Simulation summary

SevenNet-0 (machine-learned potential) predicts that TiIn (Imma) (remark: doubtful: the cell and its end members may not have kept one structure) has a mixing enthalpy (reference states: Ti and In, both in space group P63/mmc) of -99.44 meV atom⁻¹.